formula & space group & functional & Voigt–Reuss–Hill shear modulus [GPa] & isotropic Young's modulus in the Voigt–Reuss–Hill (VRH) scheme [GPa] & isotropic Poisson ratio (VRH) & v$_{L}$ (polycrystal) [km/s] & aggregate shear-wave velocity V$_{S}$ [km/s] & Debye temperature from elastic constants [K] \\
\hline
TaTiCo6 & Pmm2 & MACE-MPA-0 (machine-learned potential) & 67.72 & 182.3 & 0.346 & 5.354 & 2.595 & 379.0 \\